DFT results

- HfZr2TiO8 [C222], vanadium incorporated on the zirconium sublattice, V doping level: 25%: HSE (remark: doubtful) calculated max. energy gap near EF 3.146 eV
- GaAl5N6 [P3m1], neutral oxygen interstitial (O_i), supercell of 48 atoms: GGA-PBEsol calculated max. energy gap near EF 3.431 eV, calculated ε(lowest unoccupied) − ε(highest occupied) 3.431 eV
- 4H-SiC [P6_3mc], boron incorporated on the silicon sublattice (BSi) (site 1 of 2), sublattice concentration 1/16: GFN1-xTB (tight binding) calculated max. energy gap near EF 2.346 eV, calculated ε(lowest unoccupied) − ε(highest occupied) 0.000 eV; vs experiment: undoped SiC (4H, P63mc): band gap 3.2 eV (indirect)
- Sn2GeSTe2 [P3m1]: WC calculated max. energy gap near EF 0.379 eV, calculated ε(lowest unoccupied) − ε(highest occupied) 0.379 eV
- Sc3Ga2AlN6 [P3m1]: HSEsol calculated max. energy gap near EF 3.683 eV, calculated ε(lowest unoccupied) − ε(highest occupied) 3.683 eV
- Zr3Ge3N8 [R3], neutral N vacancy (next to 1 Ge), 28-atom cell: GGA-PBEsol (remark: doubtful: the moment doesn't fit the electron count, so bands are partly filled on this k-mesh) calculated max. energy gap near EF 1.580 eV, calculated ε(lowest unoccupied) − ε(highest occupied) 0.000 eV
- Sc2AlN3 [P-3m1], neutral aluminum-on-scandium antisite (AlSc), supercell of 24 atoms: HSE calculated max. energy gap near EF 1.730 eV, calculated ε(lowest unoccupied) − ε(highest occupied) 1.730 eV
- TiSi3O8 [Cmmm], neutral oxygen-site vacancy (VO) (site 3 of 3), supercell of 24 atoms: GGA-PBEsol calculated max. energy gap near EF 1.166 eV, calculated ε(lowest unoccupied) − ε(highest occupied) 0.284 eV
- Li3Bi [P6_3/mmc]: HSE06@PBE calculated max. energy gap near EF 0.844 eV, calculated ε(lowest unoccupied) − ε(highest occupied) 0.844 eV; vs experiment: Li3Bi (Fm-3m): band gap 0.7 eV (thermal gap)
- MgCdS2 [P3m1], neutral Mg vacancy, 36-atom cell: HSEsol calculated max. energy gap near EF 2.414 eV, total spin magnetic moment of the cell 2 μB, highest spin moment of any atom 0.264 μB
- Pb2F2ClBr [P4mm], neutral O interstitial, 24-atom cell: HSE06@PBE calculated max. energy gap near EF 3.853 eV, calculated ε(lowest unoccupied) − ε(highest occupied) 3.853 eV
- SiO2 [P6_322], silver incorporated on the silicon sublattice (AgSi), sublattice concentration 1/12: r²SCAN (remark: doubtful: the cell's symmetry or starting geometry may have kept it from a lower structure) calculated max. energy gap near EF 4.594 eV, calculated ε(lowest unoccupied) − ε(highest occupied) 0.526 eV; vs experiment: undoped SiO2 (amorphous, fused silica): band gap 9.0 eV (298 K)